Computed values

gaseous Bi(vinyl), name: vinylbismuth | binary-encounter-Bethe (BEB) theory on G0W0 levels//ωB97X-D3(BJ) (remark: not checked against measurements) | σ_ion (total, electron impact, 8 eV) 0.0340 Å² | σ_ion (total, electron impact, 10 eV) 0.809 Å² | σ_ion (total, electron impact, 12 eV) 2.01 Å² | σ_ion (total, electron impact, 15 eV) 3.67 Å² | σ_ion (total, electron impact, 20 eV) 6.06 Å² | σ_ion (total, electron impact, 30 eV) 9.02 Å²
gaseous Co(NMe2), name: (dimethylamido)cobalt | binary-encounter-Bethe (BEB) theory on G0W0 levels//ωB97X-D3(BJ) (remark: not checked against measurements; a ground state's spin is unsure; spin-contaminated) | σ_ion (total, electron impact, 8 eV) 0.166 Å² | σ_ion (total, electron impact, 10 eV) 0.826 Å² | σ_ion (total, electron impact, 12 eV) 1.59 Å² | σ_ion (total, electron impact, 15 eV) 3.03 Å² | σ_ion (total, electron impact, 20 eV) 5.84 Å² | σ_ion (total, electron impact, 30 eV) 9.72 Å²
gaseous PdCp2, name: bis(cyclopentadienyl)palladium | binary-encounter-Bethe (BEB) theory on Hartree-Fock orbitals with an ωB97M-V threshold (remark: not checked against measurements; a ground state's spin is unsure) | σ_ion (total, electron impact, 8 eV) 0.539 Å² | σ_ion (total, electron impact, 10 eV) 1.71 Å² | σ_ion (total, electron impact, 12 eV) 3.24 Å² | σ_ion (total, electron impact, 15 eV) 5.62 Å² | σ_ion (total, electron impact, 20 eV) 10.9 Å² | σ_ion (total, electron impact, 30 eV) 18.9 Å²
gaseous Fe(CO)2(NO), name: dicarbonyl(nitrosyl)iron | binary-encounter-Bethe (BEB) theory on G0W0 levels//ωB97X-D3(BJ) (remark: not checked against measurements; spin-contaminated) | σ_ion (total, electron impact, 8 eV) 0.0232 Å² | σ_ion (total, electron impact, 10 eV) 0.411 Å² | σ_ion (total, electron impact, 12 eV) 0.996 Å² | σ_ion (total, electron impact, 15 eV) 1.81 Å² | σ_ion (total, electron impact, 20 eV) 3.94 Å² | σ_ion (total, electron impact, 30 eV) 7.83 Å²
gaseous Co(C2Me2)(CO)2(NO), name: (2-butyne)dicarbonyl(nitrosyl)cobalt | binary-encounter-Bethe (BEB) theory on G0W0 levels//ωB97X-D3(BJ) (remark: not checked against measurements; spin-contaminated) | σ_ion (total, electron impact, 8 eV) 0.0421 Å² | σ_ion (total, electron impact, 10 eV) 0.622 Å² | σ_ion (total, electron impact, 12 eV) 1.50 Å² | σ_ion (total, electron impact, 15 eV) 2.85 Å² | σ_ion (total, electron impact, 20 eV) 7.06 Å² | σ_ion (total, electron impact, 30 eV) 14.1 Å²
gaseous CoCp(CO)(SMe2), name: carbonyl(cyclopentadienyl)(dimethyl sulfide)cobalt | binary-encounter-Bethe (BEB) theory on Hartree-Fock orbitals with an ωB97M-V threshold (remark: not checked against measurements; its ionization threshold is unsure; a ground state's spin is unsure) | σ_ion (total, electron impact, 8 eV) 0.462 Å² | σ_ion (total, electron impact, 10 eV) 1.13 Å² | σ_ion (total, electron impact, 12 eV) 2.09 Å² | σ_ion (total, electron impact, 15 eV) 3.87 Å² | σ_ion (total, electron impact, 20 eV) 8.32 Å² | σ_ion (total, electron impact, 30 eV) 15.9 Å²
gaseous Hf(EtCp)(NMe2)2, name: bis(dimethylamido)(ethylcyclopentadienyl)hafnium | binary-encounter-Bethe (BEB) theory on G0W0 levels//ωB97X-D3(BJ) (remark: not checked against measurements) | σ_ion (total, electron impact, 8 eV) 0.911 Å² | σ_ion (total, electron impact, 10 eV) 2.67 Å² | σ_ion (total, electron impact, 12 eV) 4.74 Å² | σ_ion (total, electron impact, 15 eV) 9.16 Å² | σ_ion (total, electron impact, 20 eV) 18.2 Å² | σ_ion (total, electron impact, 30 eV) 30.7 Å²
gaseous CaH, name: calcium monohydride | binary-encounter-Bethe (BEB) theory on G0W0 levels//ωB97X-D3(BJ) (remark: not checked against measurements) | σ_ion (total, electron impact, 8 eV) 1.27 Å² | σ_ion (total, electron impact, 10 eV) 2.58 Å² | σ_ion (total, electron impact, 12 eV) 3.79 Å² | σ_ion (total, electron impact, 15 eV) 5.04 Å² | σ_ion (total, electron impact, 20 eV) 6.13 Å² | σ_ion (total, electron impact, 30 eV) 6.70 Å²
gaseous W(NH2)2, name: diamidotungsten | binary-encounter-Bethe (BEB) theory on G0W0 levels//ωB97X-D3(BJ) (remark: not checked against measurements; a ground state's spin is unsure) | σ_ion (total, electron impact, 8 eV) 0.166 Å² | σ_ion (total, electron impact, 10 eV) 1.09 Å² | σ_ion (total, electron impact, 12 eV) 2.41 Å² | σ_ion (total, electron impact, 15 eV) 4.27 Å² | σ_ion (total, electron impact, 20 eV) 7.06 Å² | σ_ion (total, electron impact, 30 eV) 10.4 Å²
gaseous PdMe2(PMe3), name: dimethyl(trimethylphosphine)palladium | binary-encounter-Bethe (BEB) theory on Hartree-Fock orbitals with an ωB97M-V threshold (remark: not checked against measurements) | σ_ion (total, electron impact, 8 eV) 0.117 Å² | σ_ion (total, electron impact, 10 eV) 0.713 Å² | σ_ion (total, electron impact, 12 eV) 1.62 Å² | σ_ion (total, electron impact, 15 eV) 3.88 Å² | σ_ion (total, electron impact, 20 eV) 9.13 Å² | σ_ion (total, electron impact, 30 eV) 16.7 Å²
gaseous AlH(NH2), name: amidohydridoaluminium | binary-encounter-Bethe (BEB) theory on G0W0 levels//ωB97X-D3(BJ) (remark: not checked against measurements) | σ_ion (total, electron impact, 8 eV) 0.00129 Å² | σ_ion (total, electron impact, 10 eV) 0.388 Å² | σ_ion (total, electron impact, 12 eV) 0.966 Å² | σ_ion (total, electron impact, 15 eV) 2.01 Å² | σ_ion (total, electron impact, 20 eV) 3.65 Å² | σ_ion (total, electron impact, 30 eV) 5.57 Å²
gaseous Mo(NtBu), name: (tert-butylimido)molybdenum | binary-encounter-Bethe (BEB) theory on G0W0 levels//ωB97X-D3(BJ) (remark: not checked against measurements; a ground state's spin is unsure) | σ_ion (total, electron impact, 8 eV) 1.01 Å² | σ_ion (total, electron impact, 10 eV) 2.28 Å² | σ_ion (total, electron impact, 12 eV) 3.65 Å² | σ_ion (total, electron impact, 15 eV) 6.13 Å² | σ_ion (total, electron impact, 20 eV) 10.6 Å² | σ_ion (total, electron impact, 30 eV) 16.4 Å²
gaseous MoCpMe(CO)3, name: tricarbonyl(cyclopentadienyl)(methyl)molybdenum | binary-encounter-Bethe (BEB) theory on G0W0 levels//ωB97X-D3(BJ) (remark: not checked against measurements) | σ_ion (total, electron impact, 8 eV) 0.0923 Å² | σ_ion (total, electron impact, 10 eV) 0.978 Å² | σ_ion (total, electron impact, 12 eV) 2.50 Å² | σ_ion (total, electron impact, 15 eV) 5.10 Å² | σ_ion (total, electron impact, 20 eV) 11.3 Å² | σ_ion (total, electron impact, 30 eV) 20.5 Å²
gaseous HfF2(NH3), name: amminedifluorohafnium | binary-encounter-Bethe (BEB) theory on G0W0 levels//ωB97X-D3(BJ) (remark: not checked against measurements; the spin-orbit correction may lower a closed shell slightly too much) | σ_ion (total, electron impact, 8 eV) 1.05 Å² | σ_ion (total, electron impact, 10 eV) 2.05 Å² | σ_ion (total, electron impact, 12 eV) 2.82 Å² | σ_ion (total, electron impact, 15 eV) 3.77 Å² | σ_ion (total, electron impact, 20 eV) 5.70 Å² | σ_ion (total, electron impact, 30 eV) 8.36 Å²
gaseous V(vinyl)4, name: tetravinylvanadium | binary-encounter-Bethe (BEB) theory on Hartree-Fock orbitals with an ωB97M-V threshold (remark: not checked against measurements) | σ_ion (total, electron impact, 8 eV) 0.0314 Å² | σ_ion (total, electron impact, 10 eV) 0.160 Å² | σ_ion (total, electron impact, 12 eV) 1.44 Å² | σ_ion (total, electron impact, 15 eV) 4.16 Å² | σ_ion (total, electron impact, 20 eV) 9.00 Å² | σ_ion (total, electron impact, 30 eV) 16.2 Å²
gaseous Ru(NMe2), name: (dimethylamido)ruthenium | binary-encounter-Bethe (BEB) theory on G0W0 levels//ωB97X-D3(BJ) (remark: not checked against measurements) | σ_ion (total, electron impact, 8 eV) 0.548 Å² | σ_ion (total, electron impact, 10 eV) 1.95 Å² | σ_ion (total, electron impact, 12 eV) 3.41 Å² | σ_ion (total, electron impact, 15 eV) 5.65 Å² | σ_ion (total, electron impact, 20 eV) 9.36 Å² | σ_ion (total, electron impact, 30 eV) 14.0 Å²
gaseous Fe(CO)3(OH2), name: aquatricarbonyliron | binary-encounter-Bethe (BEB) theory on G0W0 levels//ωB97X-D3(BJ) (remark: not checked against measurements) | σ_ion (total, electron impact, 8 eV) 0.179 Å² | σ_ion (total, electron impact, 10 eV) 0.803 Å² | σ_ion (total, electron impact, 12 eV) 1.42 Å² | σ_ion (total, electron impact, 15 eV) 2.29 Å² | σ_ion (total, electron impact, 20 eV) 5.20 Å² | σ_ion (total, electron impact, 30 eV) 10.0 Å²
gaseous CrCp(OH), name: (cyclopentadienyl)(hydroxo)chromium | binary-encounter-Bethe (BEB) theory on Hartree-Fock orbitals with an ωB97M-V threshold (remark: not checked against measurements) | σ_ion (total, electron impact, 8 eV) 0.105 Å² | σ_ion (total, electron impact, 10 eV) 0.513 Å² | σ_ion (total, electron impact, 12 eV) 1.24 Å² | σ_ion (total, electron impact, 15 eV) 2.58 Å² | σ_ion (total, electron impact, 20 eV) 5.60 Å² | σ_ion (total, electron impact, 30 eV) 10.3 Å²
gaseous Nb(NtBu)(NEt2)2, name: (tert-butylimido)bis(diethylamido)niobium | binary-encounter-Bethe (BEB) theory on G0W0 levels//ωB97X-D3(BJ) (remark: not checked against measurements) | σ_ion (total, electron impact, 8 eV) 0.380 Å² | σ_ion (total, electron impact, 10 eV) 1.85 Å² | σ_ion (total, electron impact, 12 eV) 3.73 Å² | σ_ion (total, electron impact, 15 eV) 9.07 Å² | σ_ion (total, electron impact, 20 eV) 20.2 Å² | σ_ion (total, electron impact, 30 eV) 35.7 Å²
gaseous Cu(NMe2), name: (dimethylamido)copper | binary-encounter-Bethe (BEB) theory on G0W0 levels//ωB97X-D3(BJ) (remark: not checked against measurements) | σ_ion (total, electron impact, 8 eV) 0.168 Å² | σ_ion (total, electron impact, 10 eV) 0.623 Å² | σ_ion (total, electron impact, 12 eV) 1.28 Å² | σ_ion (total, electron impact, 15 eV) 2.66 Å² | σ_ion (total, electron impact, 20 eV) 5.36 Å² | σ_ion (total, electron impact, 30 eV) 9.14 Å²
gaseous Mo(CO)2, name: dicarbonylmolybdenum | binary-encounter-Bethe (BEB) theory on G0W0 levels//ωB97X-D3(BJ) (remark: not checked against measurements; a ground state's spin is unsure) | σ_ion (total, electron impact, 8 eV) 0.177 Å² | σ_ion (total, electron impact, 10 eV) 1.29 Å² | σ_ion (total, electron impact, 12 eV) 2.35 Å² | σ_ion (total, electron impact, 15 eV) 3.79 Å² | σ_ion (total, electron impact, 20 eV) 6.55 Å² | σ_ion (total, electron impact, 30 eV) 10.2 Å²
gaseous Rh(acac), name: (acetylacetonato)rhodium | binary-encounter-Bethe (BEB) theory on Hartree-Fock orbitals with an ωB97M-V threshold (remark: not checked against measurements; a ground state's spin is unsure; spin-contaminated) | σ_ion (total, electron impact, 8 eV) 0.142 Å²
gaseous As(NH2), name: amidoarsenic | binary-encounter-Bethe (BEB) theory on G0W0 levels//ωB97X-D3(BJ) (remark: not checked against measurements; a ground state's spin is unsure) | σ_ion (total, electron impact, 8 eV) 0.0189 Å² | σ_ion (total, electron impact, 10 eV) 0.446 Å² | σ_ion (total, electron impact, 12 eV) 1.08 Å² | σ_ion (total, electron impact, 15 eV) 2.17 Å² | σ_ion (total, electron impact, 20 eV) 3.73 Å² | σ_ion (total, electron impact, 30 eV) 5.77 Å²
gaseous W(CO)5(py), name: pentacarbonyl(pyridine)tungsten | binary-encounter-Bethe (BEB) theory on Hartree-Fock orbitals with an ωB97M-V threshold (remark: not checked against measurements; its ionization threshold is unsure) | σ_ion (total, electron impact, 8 eV) 0.290 Å² | σ_ion (total, electron impact, 10 eV) 1.63 Å² | σ_ion (total, electron impact, 12 eV) 3.01 Å² | σ_ion (total, electron impact, 15 eV) 5.14 Å² | σ_ion (total, electron impact, 20 eV) 9.76 Å² | σ_ion (total, electron impact, 30 eV) 18.8 Å²
gaseous Mo(acac)3, name: tris(acetylacetonato)molybdenum | binary-encounter-Bethe (BEB) theory on Hartree-Fock orbitals with an ωB97M-V threshold (remark: not checked against measurements) | σ_ion (total, electron impact, 8 eV) 0.438 Å² | σ_ion (total, electron impact, 10 eV) 1.33 Å² | σ_ion (total, electron impact, 12 eV) 2.78 Å² | σ_ion (total, electron impact, 15 eV) 5.86 Å² | σ_ion (total, electron impact, 20 eV) 14.7 Å² | σ_ion (total, electron impact, 30 eV) 29.3 Å²
gaseous BMe2(OH2), name: aquadimethylboron | binary-encounter-Bethe (BEB) theory on G0W0 levels//ωB97X-D3(BJ) (remark: not checked against measurements) | σ_ion (total, electron impact, 8 eV) 0.461 Å² | σ_ion (total, electron impact, 10 eV) 0.893 Å² | σ_ion (total, electron impact, 12 eV) 1.33 Å² | σ_ion (total, electron impact, 15 eV) 2.55 Å² | σ_ion (total, electron impact, 20 eV) 5.13 Å² | σ_ion (total, electron impact, 30 eV) 8.80 Å²
gaseous Co(allyl)(CO)2, name: (allyl)dicarbonylcobalt | binary-encounter-Bethe (BEB) theory on G0W0 levels//ωB97X-D3(BJ) (remark: not checked against measurements) | σ_ion (total, electron impact, 8 eV) 0.102 Å² | σ_ion (total, electron impact, 10 eV) 0.641 Å² | σ_ion (total, electron impact, 12 eV) 1.37 Å² | σ_ion (total, electron impact, 15 eV) 2.70 Å² | σ_ion (total, electron impact, 20 eV) 6.08 Å² | σ_ion (total, electron impact, 30 eV) 11.6 Å²
gaseous BF2(NH3), name: amminedifluoroboron | binary-encounter-Bethe (BEB) theory on G0W0 levels//ωB97X-D3(BJ) (remark: not checked against measurements) | σ_ion (total, electron impact, 8 eV) 0.125 Å² | σ_ion (total, electron impact, 10 eV) 0.388 Å² | σ_ion (total, electron impact, 12 eV) 0.613 Å² | σ_ion (total, electron impact, 15 eV) 0.952 Å² | σ_ion (total, electron impact, 20 eV) 2.02 Å² | σ_ion (total, electron impact, 30 eV) 4.23 Å²
gaseous NbBr, name: niobium monobromide | binary-encounter-Bethe (BEB) theory on G0W0 levels//ωB97X-D3(BJ) (remark: not checked against measurements) | σ_ion (total, electron impact, 8 eV) 0.229 Å² | σ_ion (total, electron impact, 10 eV) 1.22 Å² | σ_ion (total, electron impact, 12 eV) 2.70 Å² | σ_ion (total, electron impact, 15 eV) 5.00 Å² | σ_ion (total, electron impact, 20 eV) 7.68 Å² | σ_ion (total, electron impact, 30 eV) 10.4 Å²
gaseous OsBr, name: osmium monobromide | binary-encounter-Bethe (BEB) theory on G0W0 levels//ωB97X-D3(BJ) (remark: not checked against measurements) | σ_ion (total, electron impact, 8 eV) 0.0520 Å² | σ_ion (total, electron impact, 10 eV) 0.721 Å² | σ_ion (total, electron impact, 12 eV) 1.94 Å² | σ_ion (total, electron impact, 15 eV) 4.16 Å² | σ_ion (total, electron impact, 20 eV) 7.01 Å² | σ_ion (total, electron impact, 30 eV) 10.1 Å²
gaseous GaH(NMe3), name: hydrido(trimethylamine)gallium | binary-encounter-Bethe (BEB) theory on G0W0 levels//ωB97X-D3(BJ) (remark: not checked against measurements) | σ_ion (total, electron impact, 8 eV) 0.385 Å² | σ_ion (total, electron impact, 10 eV) 1.20 Å² | σ_ion (total, electron impact, 12 eV) 2.10 Å² | σ_ion (total, electron impact, 15 eV) 3.64 Å² | σ_ion (total, electron impact, 20 eV) 6.96 Å² | σ_ion (total, electron impact, 30 eV) 11.6 Å²
gaseous HfCp2(OH), name: bis(cyclopentadienyl)(hydroxo)hafnium | binary-encounter-Bethe (BEB) theory on G0W0 levels//ωB97X-D3(BJ) (remark: not checked against measurements) | σ_ion (total, electron impact, 8 eV) 0.794 Å² | σ_ion (total, electron impact, 10 eV) 2.02 Å² | σ_ion (total, electron impact, 12 eV) 3.94 Å² | σ_ion (total, electron impact, 15 eV) 7.61 Å² | σ_ion (total, electron impact, 20 eV) 14.2 Å² | σ_ion (total, electron impact, 30 eV) 23.6 Å²